r²SCAN gives tetragonal V3S (I-42m) an interband contribution to ε2 at 0.5 eV of 77, an interband contribution to ε2 at 0.75 eV of 80, an interband contribution to ε2 at 1 eV of 60, an interband contribution to ε2 at 1.25 eV of 48, an interband contribution to ε2 at 1.5 eV of 43 and an interband contribution to ε2 at 2 eV of 33. r²SCAN predicts that tetragonal Sc2RhPt (P4/mmm) has an interband contribution to ε2 at 3 eV of 5.5 and an interband contribution to ε2 at 5 eV of 14.